Simulation summary

We ran harmonic transition-state theory on optB88-vdW//rev-vdW-DF2 on Cl transfer from TiCpCl3* to Al(CH3)2Cl* to form TiCpCl2* and Al(CH3)2Cl2* on Al-terminated Al3Ti(110) (remark: the same calculation in rev-vdW-DF2 missed its lab check on barriers; only an estimate, as no saddle converged) and found that its lg(k_rev/s⁻¹) at 300 °C, site-normalised, unit coverages is 3.7. When the reaction Si2Cl6* → SiCl2SiCl3* + Cl* on Si-terminated TaSi2(10-12) is calculated with harmonic transition-state theory on RPBE//rev-vdW-DF2, the lg(k_rev/s⁻¹) at 300 °C, site-normalised, unit coverages is 0.2 and the log10 of the fraction of gas-phase collisions with the surface that lead to reaction at 300 °C is -15.4. We ran harmonic transition-state theory on RPBE//rev-vdW-DF2 on the splitting of surface-bound SiH into hydrogen and silicon adatoms on the (0001) face of ruthenium precovered with 11.8 fluorine atoms per square nanometer (1.02 nm² surface supercell) (remark: only an estimate, as no saddle converged) and found that its lg(k_rev/s⁻¹) at 300 °C, site-normalised, unit coverages is 9.2. We ran harmonic transition-state theory on rev-vdW-DF2 on *AlBr2 → *AlBr + *Br over W(110) (remark: this method missed its lab check on barriers; the barrier may be far too high, as the path may not begin at the reactant's lowest pose; the path may not begin at the reactant's pose; the saddle is mainly another motion than the bond's breaking) and found that its lg(k_rev/s⁻¹) at 300 °C, site-normalised, unit coverages is 5.8. We ran harmonic transition-state theory on optB88-vdW//rev-vdW-DF2 on the reaction CH2C* → CHC* + H* on Si-terminated tetragonal MoSi2(112) (remark: the same calculation in rev-vdW-DF2 missed its lab check on barriers) and found that its lg(k_rev/s⁻¹) at 300 °C, site-normalised, unit coverages is -0.7. When the decomposition of adsorbed SiH3OC(CH3)(CHC(CH3)(O)) to adsorbed acetylacetonate and adsorbed SiH3 on the silicon-terminated (111) surface of CoSi2 (acac: acetylacetonate) is calculated with harmonic transition-state theory on rev-vdW-DF2 (remark: this method missed its lab check on barriers), the lg(k_rev/s⁻¹) at 300 °C, site-normalised, unit coverages is 1.5 and the log10 of the fraction of gas-phase collisions with the surface that lead to reaction at 300 °C is -1.3. We ran harmonic transition-state theory on rev-vdW-DF2 on the elementary step CH3CH(CH3)O* + NH3* → CH3CH(CH3)OH* + NH2* on N/Ti-terminated TiN(100) (remark: this method missed its lab check on barriers; the saddle has no imaginary mode on a rigid slab; a lower minimum than the products' lies just after the saddle) and found that its lg(k_rev/s⁻¹) at 300 °C, site-normalised, unit coverages is 13.1. We ran harmonic transition-state theory on RPBE//rev-vdW-DF2 on MoO2(NH3)Br2* → MoO2Br2* + NH3* on the Mo/N-terminated β-Mo2N(001) surface (remark: the program warned about an electronic state; a lower minimum than the products' lies just after the saddle) and found that its lg(k_rev/s⁻¹) at 300 °C, site-normalised, unit coverages is 7.4. We ran harmonic transition-state theory on optB88-vdW//rev-vdW-DF2 on *CH3CH(CH3)NCHCHNH → *CH3CH(CH3)NCHCHN + *H on the Ni/Si-terminated NiSi(111) facet (remark: the same calculation in rev-vdW-DF2 missed its lab check on barriers) and found that its lg(k_rev/s⁻¹) at 300 °C, site-normalised, unit coverages is 2.9 and its log10 of the fraction of gas-phase collisions with the surface that lead to reaction at 300 °C is 0.0. When the reaction Ti(cyclo[CCHCHCHCH])* → Ti* + cyclo[CCHCHCHCH]* on Si-terminated C54-TiSi2(111) precovered with 2.2 Ti(Cp) per nm² (1.82 nm² surface supercell) is calculated with harmonic transition-state theory on optB88-vdW//rev-vdW-DF2 (remark: the same calculation in rev-vdW-DF2 missed its lab check on clean surfaces' barriers; the program warned about an electronic state; only an estimate, as no saddle converged), the lg(k_rev/s⁻¹) at 300 °C, site-normalised, unit coverages is 9.6. When the reaction Ir(acac)3* → Ir(CH3C(O)CC(CH3)O)(acac)2* + H* on Ir(111) precovered with 23.6 B per nm² (1.61 nm² cell, acac: acetylacetonate) is calculated with harmonic transition-state theory on RPBE//rev-vdW-DF2 (remark: the surface itself rearranges; the layer rearranges into a higher form than its reference, and a lower one may exist; the search may have missed a lower arrangement of the layer), the lg(k_rev/s⁻¹) at 300 °C, site-normalised, unit coverages is -6.8. When the elementary step Al(C2H5)3* → Al(C2H5)2* + C2H5* on IrAl(110) with mixed Al/Ir termination is calculated with harmonic transition-state theory on RPBE//rev-vdW-DF2 (remark: it probably has a faster way to split; no saddle, as the path falls straight to the products), the lg(k_rev/s⁻¹) at 300 °C, site-normalised, unit coverages is 8.6 and the log10 of the fraction of gas-phase collisions with the surface that lead to reaction at 300 °C is -1.6. We ran harmonic transition-state theory on r²SCAN+rVV10//rev-vdW-DF2 on the reaction Cu(cyclo[CH2CH2CHCHCH2CHCHCH])(hfac)* → Cu(hfac)* + cyclo[CH2CH2CHCHCH2CHCHCH]* on Al-terminated θ-CuAl2(001) (hfac: hexafluoroacetylacetonate) (remark: the same calculation in rev-vdW-DF2 missed its lab check on barriers; the saddle has no imaginary mode on a rigid slab; further bonds break past the saddle) and found that its lg(k_rev/s⁻¹) at 300 °C, site-normalised, unit coverages is -5.1. We ran harmonic transition-state theory on r²SCAN+rVV10//rev-vdW-DF2 on the reaction CH3C(C)NC* → CH3CC* + CN* on Al/Co-terminated CoAl(110) (remark: the same calculation in rev-vdW-DF2 missed its lab check on barriers; the slab's lower magnetic state isn't used) and found that its lg(k_rev/s⁻¹) at 300 °C, site-normalised, unit coverages is 2.6. When *MoHO2I + *H → *MoO2I + *H2 on Mo(110) is calculated with harmonic transition-state theory on rev-vdW-DF2 (remark: this method missed its lab check on barriers; a bond is so stretched that an adsorbate may be little more than its pieces; only an estimate, as no saddle converged), the lg(k_rev/s⁻¹) at 300 °C, site-normalised, unit coverages is 9.4. We ran harmonic transition-state theory on rev-vdW-DF2 on the reaction CO* → C* + O* on Al/Ni-terminated NiAl(110) precovered with 8.5 CO per nm² (0.94 nm² surface supercell) (remark: this method missed its lab check on clean surfaces' barriers; the surface itself rearranges; the barrier may be too high, as the path starts above the reactants' lowest state; the saddle has no imaginary mode on a rigid slab; the saddle is mainly another motion than the bond's breaking) and found that its lg(k_rev/s⁻¹) at 300 °C, site-normalised, unit coverages is -3.4.